Calculated properties

When free-standing SnO monolayer with Sb at the Sn site is calculated with r²SCAN+rVV10 (remark: such values missed their lab check), the (-1/-2) CTL above the VBM is 3.16 eV, the (-1/-2) CTL below the CBM is 0.26 eV, the position of the -1/-2 defect transition level relative to E_vac is -2.69 eV, the (+1/-1) CTL above the VBM is 2.26 eV, the (+1/-1) CTL below the CBM is 1.16 eV and the position of the +1/-1 defect transition level relative to E_vac is -3.59 eV.
We ran HSE on a complex of a substitutional As atom and a substitutional Se atom (As_Si–Se_Si) in Si (total magnetization (μB): 0 for q = +1, 1 for q = 0) and found that its (+1/0) CTL above the VBM is 1.00 eV and its (+1/0) CTL below the CBM is 0.14 eV.
We ran DD-RSH-CAM on As in an interstitial position (As_i) in cubic Sc2O3 (space group Ia-3, no. 206) (remark: a lower state may be missing; the guest may have taken a host atom's site; the host's gap may be too wide; this method missed its lab check) and found that its (+1/-3) CTL above the VBM is 4.89 eV and its (+1/-3) CTL below the CBM is 2.38 eV.
We ran HSE06 + a hydrogenic model with r²SCAN's band mass on Si in an interstitial position (Si_i) in ZnInGaO4 (space group R3m, no. 160) (remark: a lower state may be missing; a less sure level; the host's gap may be too narrow; this method missed its lab check) and found that its (+2/+1) CTL above the VBM is 2.93 eV, its (+2/+1) CTL below the CBM is 0.11 eV, its (+1/0) CTL above the VBM is 3.01 eV and its (+1/0) CTL below the CBM is 0.03 eV.
We ran r²SCAN with HSE06 band edges on As in an interstitial position (As_i) in zinc blende SiC (remark: a lower state may be missing; the guest may have taken a host atom's site) and found that its (+2/+1) CTL above the VBM is 1.23 eV and its (+2/+1) CTL below the CBM is 0.99 eV.
When a P-on-O substitution (P_O) in α-quartz SiO2 (space group P3221, no. 154) (total magnetization (μB): 1 for q = 0, 0 for q = -1) is calculated with HSE, the (0/-1) CTL above the VBM is 4.92 eV and the (0/-1) CTL below the CBM is 2.91 eV.
When Si on N's site next to a vacancy of N in beta-Si3N4 (space group P63/m) (on the N site with 3 Si neighbours at a mean 1.74 Å and the N site with 3 Si neighbours at a mean 1.74 Å, net spin 0 μB at charge -2 and 1 μB at charge -3) is calculated with r²SCAN (remark: this method missed its lab check), the (-2/-3) CTL above the VBM is 4.72 eV and the (-2/-3) CTL below the CBM is 0.27 eV.
When a Cr-on-Ge substitution (Cr_Ge) in zinc blende GeSi is calculated with DD-RSH-CAM (remark: less sure for a partly filled d or f shell; this method missed its lab check), the (0/-1) CTL above the VBM is 0.61 eV and the (0/-1) CTL below the CBM is 0.40 eV.
We ran DD-RSH-CAM on H in an interstitial position (H_i) in 2H-MoSe2 (space group P63/mmc, no. 194) (remark: not checked against measurements) and found that its (+1/0) CTL above the VBM is 0.91 eV and its (+1/0) CTL below the CBM is 0.48 eV.
When Zr on Mo's site beside a vacancy of Te in free-standing monolayer 2H-MoTe2 is calculated with r²SCAN+rVV10 with spin–orbit coupling (remark: its spin or shape changed in this method; such values missed their lab check), the (+1/0) CTL above the VBM is -0.13 eV, the (+1/0) CTL below the CBM is 1.17 eV, the position of the +1/0 defect transition level relative to E_vac is -5.08 eV, the (0/-1) CTL above the VBM is 0.30 eV, the (0/-1) CTL below the CBM is 0.74 eV and the position of the 0/-1 defect transition level relative to E_vac is -4.65 eV.
When P_S in free-standing monolayer 1T-HfS2 is calculated with dielectric-dependent range-separated hybrid r²SCAN (remark: one charge is never the lowest in HSE06 (negative U); such values missed their lab check), the (+1/0) CTL above the VBM is 1.10 eV, the (+1/0) CTL below the CBM is 1.95 eV, the position of the +1/0 defect transition level relative to E_vac is -6.39 eV, the (0/-1) CTL above the VBM is 1.22 eV, the (0/-1) CTL below the CBM is 1.83 eV and the position of the 0/-1 defect transition level relative to E_vac is -6.27 eV.
When Pd in an interstitial position (Pd_i) in β-Ga2O3 is calculated with HSE (remark: a lower state may be missing; less sure for a partly filled d or f shell; the host's gap may be too narrow; this method missed its lab check), the (+4/+2) CTL above the VBM is 1.18 eV, the (+4/+2) CTL below the CBM is 3.05 eV, the (+2/+1) CTL above the VBM is 2.08 eV, the (+2/+1) CTL below the CBM is 2.14 eV, the (+1/0) CTL above the VBM is 2.81 eV and the (+1/0) CTL below the CBM is 1.41 eV.